Compound & Symmetry & Case & Theory & Remark & Result \\
\hline
substitutional Mo on one Te site with an adjacent Te vacancy on the opposite side of free-standing monolayer 2H-MoTe$_2$ & - & - & rev-vdW-DF2 & such values missed their lab check & ε(0/-) − E$_v$ 1.02 eV; E$_c$ − ε(0/-) 0.08 eV; CTL (0/-1) w.r.t. vacuum -4.06 eV \\
Al$_2$O$_3$(0001) (α phase, clean surface) & - & surface O atom (bonded to 5 Al; 2.2 Å below the adsorbate-free surface's top heavy atom; one of 3 alike) beside reacted SiH3Cl (split into SiH3 (on O) and Cl (on Al)), coverage 0.73 per nm² & HSE06 ΔSCF on r2SCAN+rVV10 geometries & its lab check passed, but had no case like this; other products may be lower & binding energy E$_b$ of the oxygen 1s level with respect to the vacuum level of the surface without adsorbates (calibrated to one measured line) 535.75 eV; O 1s core-level shift with respect to the substrate line 0.52 eV \\
neutral Cl atom interacting with a neutral Os atom in vacuum & - & lowest electronic state found, relative to the separate atoms & scalar-relativistic LDA & not checked against measurements; lacks spin-orbit coupling, which matters here & interaction energy at a separation of 1.6 Å 2.272 eV; interaction energy at a separation of 1.8 Å -2.913 eV; interaction energy at a separation of 2 Å -4.430 eV \\
Al-substituted rutile TiO$_2$ (16-f.u. supercell, 2 Al_Ti, 1 oxygen vacancy) & - & lowest arrangement found, (100) film at -2% biaxial strain, space group Cm & PBEsol & not checked against measurements; the rutile cell can't hold a distortion that may lower it & strain energy E$_{strain}$ relative to the zero-stress cell 23.0 meV per formula unit; average in-plane stress σ$_{avg}$ (> 0 for tension) -6.0 GPa \\
low-density amorphous structure of InGaZnO$_4$ at 5.53 grams per cubic centimetre & - & In atom (bonded to 6 O; to 5 O without the defect; 2.79 Å from the defect) at interstitial H (charge -1; as a hydroxyl; nearest metals Zn at 2.4 Å, Ga at 2.5 Å, In at 2.5 Å, In at 2.8 Å and Ga at 3.2 Å) & r²SCAN & not checked against measurements; a learned potential made the glass; metals trap two of the electrons, and in HSE06 such forms are almost never as stable as charge +1; includes a lasting rearrangement of the glass; without the cell's charged background, about 0.2 eV higher per unit of positive charge; with the core hole its sign may differ & initial-state In 1s binding energy relative to the average for indium in the defect-free film -0.20 eV; initial-state ΔBE(In 1s) vs. the same atom without the defect 0.04 eV \\
intermediate in the aqueous oxidation of the Si-H bond of Si(AsH2)(SiH3)(OH)-H (a cluster model of silicon with arsenic) by HO2⁻ & - & 3 further explicit waters, etchant at 1 mol/L, multistep oxidation; at this point: adduct & B3LYP-D4/C-PCM & - & Si(central)–H(leaving) bond length 1.491 Å \\
*RuO$_4$ → *RuO$_3$ + *O on CO*-precovered Ru(0001), 7.9 CO* nm⁻² & - & 1.02 nm² cell & harmonic transition-state theory on r2SCAN+rVV10//rev-vdW-DF2 & the same calculation in rev-vdW-DF2 missed its lab check on clean surfaces' barriers; a bond is so stretched that an adsorbate may be little more than its pieces; an adsorbed state may be short-lived; it may split as it lands; a ligand has nearly left the adsorbed molecule & log10 of the forward rate constant in s⁻¹ at 200 °C 12.7; log10 of the forward rate constant in s⁻¹ at 300 °C 12.7; log10 of the forward rate constant in s⁻¹ at 400 °C 12.7 \\
SiCl$_3$F adsorbed on the Si-terminated C54 TiSi$_2$(111) surface & - & - & rev-vdW-DF2 & - & r(F–Si) within the adsorbate 1.59 Å; r(Si–Cl) within the adsorbate 2.03 Å \\
stack of α-In2Se3-type In2S3 (fourfold side up), α-In2Se3-type In2S3 (fourfold side down) and α-In2Se3-type In2S3 (fourfold side down) (bottom to top) in AcBbA BaAcB AbBcA stacking & - & sites lettered from the bottom, anions in capitals & r2SCAN+rVV10 & not checked against measurements; rough, as the gap is nearly or fully closed & interplanar spacing across the van der Waals gap between layers 1 and 2 from the bottom 3.049 Å; interplanar spacing across the van der Waals gap between layers 2 and 3 from the bottom 3.007 Å \\
quartz (silica) & P3$_2$21 & complex formed by a C dopant on a Si site and a vacancy on the O sublattice (CSi–VO), in its lowest form at each charge & r²SCAN & depends on the cell's size; not checked against measurements & relaxation volume at charge -1, Fermi level at the top of the valence band -19.7 Å³; relaxation volume (charge state -1, electron reservoir at the CBM) -34.6 Å³ \\
m-hafnia & - & Se dopant on an O site (SeO), in its lowest form at each charge & HSE06 & the supercell may bias an open shell's anisotropy; not checked against measurements & ΔE$_f$ (q = -1, E$_F$ = E$_{VBM}$) at a hydrostatic volume change ΔV/V$_0$ = -1.5% 179 meV; ΔE$_f$ (q = -1, E$_F$ = E$_{VBM}$) at a hydrostatic volume change ΔV/V$_0$ = +1.5% -185 meV; formation enthalpy change of the defect in charge state -1 with -2% equibiaxial strain in the (001) plane, Fermi energy at the valence-band edge 824 meV; formation enthalpy change of the defect in charge state -1 with +2% equibiaxial strain in the (001) plane, Fermi energy at the valence-band edge -728 meV; change in defect formation energy at -1% strain under uniaxial stress along [100], charge state -1, Fermi level at the VBM 83 meV; change in defect formation energy at +1% strain under uniaxial stress along [100], charge state -1, Fermi level at the VBM -91 meV \\
gas-phase reaction SbI3 + NH3 → SbI2(NH2) + HI & - & - & transition-state theory on CCSD(T)//ωB97M-V & not checked against measurements; the saddle lies below the separated products; the barrier from the reactants' complex may be much higher & log10 of the reaction frequency per molecule (s⁻¹) in 100 Pa of co-reactant at 200 °C -5.0; log10 of the reaction frequency per molecule (s⁻¹) in 100 Pa of co-reactant at 300 °C -3.6; log10 of the reaction frequency per molecule (s⁻¹) in 100 Pa of co-reactant at 400 °C -2.5 \\
antipolar orthorhombic (Pbca) Hf$_{0.5}$Zr$_{0.5}$O$_2$ doped with 3.12 cat.% Ca, charge-compensated by oxygen vacancies on 1.56% of the O sites & - & clamped to the polar phase's (111) plane at +3% biaxial strain, in its own lowest orientation, one quasi-random Zr16Hf15CaO63 cell & LDA & not checked against measurements & short lattice constant of the pseudocubic cell 5.054 Å; intermediate axis length of the pseudocubic unit cell 5.089 Å; largest pseudocubic lattice parameter 5.265 Å \\
Dy2O3 & Ia-3 & Ta on Dy's site, on the 24d site with 6 O neighbours at a mean 2.28 Å & r²SCAN & - & Bader charge on Ta for defect charge state q = +2 2.99 e; Bader charge on Ta for defect charge state q = +1 2.58 e; Bader charge on Ta for defect charge state q = 0 2.05 e; Bader charge on Ta for defect charge state q = -1 1.62 e \\
NiAl(110) (clean surface) & - & surface Al atom (bonded to 6 Ni and 2 Al, and to N of the adsorbate; 0.2 Å above the adsorbate-free surface's top heavy atom) beside intact adsorbed MeNH2, coverage 1.08 per nm² & RPBE ΔSCF on r2SCAN+rVV10 geometries & its lab check passed, but had no case like this & Al 2p3/2 core-level shift with respect to the substrate line 0.31 eV \\
the reaction Al(N(CH3)2)2(Cp)* → Al(N(CH3)2)2* + (Cp)* on Al-terminated Al3Ta(110) & - & - & optB88-vdW//rev-vdW-DF2 & the same calculation in rev-vdW-DF2 missed its lab check; the barrier may be too low, as DFT didn't follow the whole path & reaction barrier measured from the adsorbed reactant 1.07 eV; E$_a$,app (from the gas-phase reactant) -2.01 eV \\